DFT results

amorphous SrTiO3, reaction Sr-O + HF → Sr-F + H-O of one molecule with one Sr-O bond, at one 2.54 Å bond picked for a low product, with the attacked Sr bonded to 7 O, and the leaving O to 1 Ti and 3 Sr at angles of 100°, 104° and 146° to the bond
functional: PBE0-D3(BJ) on r2SCAN+rVV10 geometries
remark: a learned potential made the glass; the molecule falls apart with no barrier; the attacked bond doesn't fully break
calculated band gap Eg of the simulation cell (Γ point, product): 5.64 eV